Computed values

crystal; symmetry; theory; γ_surf [J/m2]
Al8Cu6PbCaO24 (100) surface; Pm-3; r2SCAN meta-GGA; 1.7